Simulation summary

Within r2SCAN molecular dynamics, the recoil ejection of HfCl3 from the surface of initially bare amorphous HfO2, then modified (added HCl: 5.0 per nm²) (kick along the outward normal to the group HfCl3 as a whole with ligands that it shared with its neighbours, which has 3 Hf-O and 2 Cl-Hf bonds to the surface and whose Hf lies 2.27 Å below the highest atom, 1.19 nm² cell at 0 K, one trajectory after a recoil of 11.77 eV, the departing fragment being the kicked atoms with any ligands that hung on them, less any that have broken away) (remark: may be off, as the trajectory didn't conserve energy well; a learned potential made the glass) is found to have a maximum restoring force on the departing fragment of 6.26 eV/Å and a Δz of the departing fragment at the maximum restoring force of 0.75 Å.